DFT results

- ScWOs₂B₂ (P6̄2m, hexagonal): r2SCAN shear elastic modulus 196.3 GPa, tensile modulus 484 GPa
- ScRh₂Cu₅Zn₂ (P4/mmm, tetragonal): r2SCAN shear elastic modulus 55 GPa, tensile modulus 147 GPa